Calculated properties

## cyclo[CH(O)CH$_{2}$CH$_{2}$CHCHCH$_{2}$CH$_{2}$CH](ads) + O(ads) → cyclo[C(O)CH$_{2}$CH$_{2}$CHCHCH$_{2}$CH$_{2}$CH](ads) + OH(ads) on Cu(111)
rev-vdW-DF2 results
length of the breaking C-H bond in the transition state: 1.28 angstrom
TS H···O distance (bond formation): 1.36 angstrom
ν‡ (magnitude of the imaginary frequency, fixed slab): 1326 cm-1
net Bader charge of the adsorbate at the transition state: -1.33 e
zero-point energy contribution to the forward activation barrier: -0.19 eV

## dissociation of adsorbed CH$_{3}$CHO into adsorbed CH$_{2}$CHO and H on Mo(110)
rev-vdW-DF2 results
length of the breaking C-H bond in the transition state: 1.56 angstrom
ν‡ (magnitude of the imaginary frequency, fixed slab): 986 cm-1
net Bader charge of the adsorbate at the transition state: -1.10 e
zero-point energy contribution to the forward activation barrier: -0.14 eV

## reaction Ru(Me-amd)2(CO)2* + O* → Ru(CH3NC(CH3)NCH2)(Me-amd)(CO)2* + OH* on Ru(10-15), Me-amd: N,N'-dimethylacetamidinate
rev-vdW-DF2 results
length of the breaking C-H bond in the transition state: 1.52 angstrom
TS H···O distance (bond formation): 1.13 angstrom
ν‡ (magnitude of the imaginary frequency, fixed slab): 1099 cm-1
net Bader charge of the adsorbate at the transition state: -1.71 e
zero-point energy contribution to the forward activation barrier: -0.14 eV

## reaction Ir(MeCp)(cod)* → Ir(cyclo[C(CH2)CHCHCHCH])(cod)* + H* on Ir(111) precovered with 0.6 (MeCp) per nm², 1.61 nm² cell, cod: 1,5-cyclooctadiene
rev-vdW-DF2 results
length of the breaking C-H bond in the transition state: 1.43 angstrom
ν‡ (magnitude of the imaginary frequency, fixed slab): 807 cm-1
net Bader charge of the adsorbate at the transition state: 0.26 e
zero-point energy contribution to the forward activation barrier: -0.09 eV

## cyclo[CCCH$_{2}$CH$_{2}$CCHCH$_{2}$CH](ads) + O(ads) → cyclo[CCCH$_{2}$CH$_{2}$CCCH$_{2}$CH](ads) + OH(ads) on Rh(211)
rev-vdW-DF2 results
length of the breaking C-H bond in the transition state: 1.42 angstrom
TS H···O distance (bond formation): 1.39 angstrom
ν‡ (magnitude of the imaginary frequency, fixed slab): 1600 cm-1
net Bader charge of the adsorbate at the transition state: -1.19 e
zero-point energy contribution to the forward activation barrier: -0.16 eV